Crystal; Case; Theory; Local spin population from Voronoi analysis [electrons]
Si-I; complex of a carbon interstitial defect and a nitrogen interstitial defect, charge 0, spin 1/2, about Cs symmetry, nucleus: C with 3 Si at 1.79 to 1.84 Å, part of the defect and with the most spin; r2SCAN on HSE06 geometries; 0.548